DFT results

When a neutral missing Ir atom (VIr) (site 3 of 3) in Y2Ir4GaGe3 (P-4m2, tetragonal) (30-atom cell, from the pure elements) is calculated with SG4 (remark: doubtful: it includes the strain energy of another functional's geometry), the defect formation energy is 1.11 eV. We ran r2SCAN+D3(BJ) on a neutral missing S atom (Va_S) (site 4 of 7) in W3VS7Te (P3m1, trigonal) (36-atom cell, from the pure elements) and found that its defect formation energy is 3.70 eV. We ran HSE06 on a neutral interstitial Li atom (Li_i) in RbNaPtAs2 (C2/c, monoclinic) (30-atom cell, from the pure elements) (remark: doubtful: it includes the strain energy of another functional's geometry) and found that its defect formation energy is 0.94 eV. When a neutral Zr interstitial in Zr6FeSn2 (P-62m) (27-atom cell, from the pure elements) is calculated with r2SCAN, the defect formation energy is 3.73 eV. We ran LDA on a neutral Ag vacancy (site 3 of 4) in Ag4Al3 (P1) (28-atom cell, Al-rich) (remark: doubtful: it includes the strain energy of another functional's geometry) and found that its defect formation energy is 0.92 eV. When a neutral interstitial B atom (B_i) in Hf6PtIn2 (P-62m, hexagonal) (27-atom cell, from the pure elements) is calculated with r2SCAN, the defect formation energy is 0.26 eV. We ran LDA on a neutral interstitial N atom (N_i) in Co2Sb3 (R-3c, rhombohedral) (30-atom cell, Co-rich) (remark: doubtful: it includes the strain energy of another functional's geometry) and found that its defect formation energy is 1.09 eV. We ran PBEsol on a neutral B interstitial in TiCu2Ge (P4/mmm) (32-atom cell, from the pure elements) and found that its defect formation energy is 0.39 eV. We ran r2SCAN on a neutral Sn interstitial in PdAg5Sn2 (P3m1) (32-atom cell, from the pure elements) (remark: doubtful: it includes the strain energy of another functional's geometry) and found that its defect formation energy is 2.88 eV. We ran PET-OMat-S+D3(BJ) (machine-learned potential) on a neutral missing Sn atom (VSn) (site 5 of 5) in Sn7ZnO8 (Amm2, orthorhombic) (32-atom cell, from the pure elements) and found that its defect formation energy is 3.28 eV. We ran LDA on a neutral Pt interstitial (Pt_i) in Sn2Pt3S3Se7 (P3m1, trigonal) (45-atom cell, from the pure elements) (remark: doubtful: it includes the strain energy of another functional's geometry) and found that its defect formation energy is 0.57 eV. We ran HSE06 on a neutral monovacancy (VNa) in elemental sodium (Na) (Im-3m, cubic) (32-atom cell, from the pure elements) (remark: doubtful: it includes the strain energy of another functional's geometry) and found that its defect formation energy is 0.35 eV. Experimentally, Na (bcc, Im-3m) has a vacancy formation energy of 0.4 eV. When a neutral missing S atom (VS) in zirconium sulfocarbide MAX phase (P6_3/mmc, hexagonal) (32-atom cell, from the pure elements) is calculated with PET-OMat-S (machine-learned potential), the defect formation energy is 3.90 eV. We ran r2SCAN on a neutral missing Pd atom (VPd) (site 2 of 2) in Mg4Pd3Au (R-3m, rhombohedral) (32-atom cell, from the pure elements) and found that its defect formation energy is 1.34 eV. We ran HSE06 on neutral antisite Ag on the Pd sublattice (AgPd) in Mg4RhPd2Ag (R-3m, rhombohedral) (32-atom cell, from the pure elements) (remark: doubtful: it includes the strain energy of another functional's geometry) and found that its defect formation energy is 1.46 eV. When a neutral missing Se atom (VSe) (site 3 of 4) in TaW3Se8 (Pmm2, orthorhombic) (24-atom cell, from the pure elements) is calculated with LDA (remark: doubtful: it includes the strain energy of another functional's geometry), the defect formation energy is 3.12 eV. When a neutral missing Te atom (VTe) in a sheet of ZrTeS4 (36-atom cell, from the pure elements) is calculated with r2SCAN+D3(BJ), the defect formation energy is 3.18 eV. We ran PBEsol on neutral antisite Co on the Sc sublattice (CoSc) in Sc2Co3Si (P6_3/mmc, hexagonal) (36-atom cell, from the pure elements) and found that its defect formation energy is 1.88 eV. When a neutral missing Ge atom (VGe) in LaAlGeO5 (C2/c, monoclinic) (48-atom cell, from the pure elements) is calculated with MACE-MPA-0+D3(BJ) (machine-learned potential), the defect formation energy is 7.53 eV. When neutral antisite Cu on the In sublattice (CuIn) (14-fold site) in TiCu5In2 (P4/mmm, tetragonal) (32-atom cell, from the pure elements) is calculated with PET-MAD-S 1.6 (machine-learned potential), the defect formation energy is 0.45 eV. When neutral antisite As on the Ga sublattice (AsGa) (site 3 of 4) in In2Ga4PAs5 (P3m1, trigonal) (36-atom cell, from the pure elements) is calculated with PBEsol, the defect formation energy is 1.80 eV. When neutral antisite Ag on the Mg sublattice (AgMg) in KMgAgSe2 (Cmme, orthorhombic) (30-atom cell, from the pure elements) is calculated with N12, the defect formation energy is 2.52 eV. When a neutral missing Sc atom (VSc) in ScNiAlO4 (Imma, orthorhombic) (28-atom cell, from the pure elements) is calculated with r2SCAN+rVV10 (remark: not the ground state; doubtful: it includes the strain energy of another functional's geometry), the defect formation energy is 12.70 eV. We ran N12 on a neutral F interstitial in ZnTiN2 (I-42d) (40-atom cell, from the pure elements) (remark: doubtful: it includes the strain energy of another functional's geometry) and found that its defect formation energy is -0.04 eV. We ran r2SCAN on a neutral Zr interstitial (Zr_i) in LaY14Zr (P4/mmm, tetragonal) (32-atom cell, from the pure elements) and found that its defect formation energy is 1.71 eV. When a neutral Hg vacancy (site 2 of 2) in Cd4Hg2SSe5 (R3) (24-atom cell, from the pure elements) is calculated with SevenNet-l3i5 (machine-learned potential), the defect formation energy is 1.84 eV. We ran r2SCAN on a neutral missing F atom (VF) (3-fold site) in CsRbHgF6 (P3m1, trigonal) (27-atom cell, from the pure elements) (remark: doubtful: the cells may differ in a second way, such as a distortion that only some of them made, so their differences needn't come from the stated change) and found that its defect formation energy is 0.36 eV. We ran PET-OMat-S (machine-learned potential) on a neutral In vacancy (site 4 of 4) in In4Al2P3As3 (Pmm2) (24-atom cell, from the pure elements) and found that its defect formation energy is 2.36 eV. We ran r2SCAN on a neutral Zr-on-Zn antisite in ZrCu9Zn2 (C2/m) (36-atom cell, from the pure elements) and found that its defect formation energy is -1.13 eV. When a neutral missing Au atom (VAu) (next to 8 Au and 4 Cu) in Au5Ag2Cu (C2/m, monoclinic) (32-atom cell, from the pure elements) is calculated with PBEsol, the defect formation energy is 0.71 eV. When a neutral missing Br atom (VBr) in EuBrI (Pnma, orthorhombic) (24-atom cell, from the pure elements) is calculated with SevenNet-l3i5 (machine-learned potential), the defect formation energy is 2.22 eV. We ran HSE06 on neutral antisite Mn on the Au sublattice (MnAu) (14-fold site) in Mn2Au3 (Fmmm, orthorhombic) (30-atom cell, Mn-rich) (remark: doubtful: it includes the strain energy of another functional's geometry) and found that its defect formation energy is -0.24 eV.